DFT results

With spin-polarized r²SCAN+rVV10 on geometries relaxed without spin, we obtain for a shorted capacitor of polar (Pca21) Hf0.5Zr0.5O2 (001) between O-ended RuO2(100) electrodes (8 cation planes thick, ordered alloy, rutile RuO2 strained to fit the film, abrupt single-domain model, polarization counted from cubic fluorite, with 1/2 N added for each outermost cation at its top interface, polarized toward the top interface) (remark: not checked against measurements; an energy is sensitive to spin; the reference film became distorted at an interface; includes any change in the interface's reconstruction) a formation energy with respect to the stoichiometric interface and N$_{2}$ at 0 K, without corrections of 1.33 eV per N added.
Calculations on a ferroelectric Pca2_1 HfO$_{2}$(001) film sandwiched between W(110) electrodes under short-circuit conditions (8 cation planes thick, bcc W strained to fit the film, abrupt single-domain model, polarization counted from cubic fluorite, with 1/2 N added for each outermost cation at its top interface, polarized toward the top interface) with RPBE on r²SCAN+rVV10 geometries (remark: not checked against measurements; includes any change in the interface's reconstruction) yield a formation energy with respect to the stoichiometric interface and N$_{2}$ at 0 K, without corrections of -1.40 eV per N added.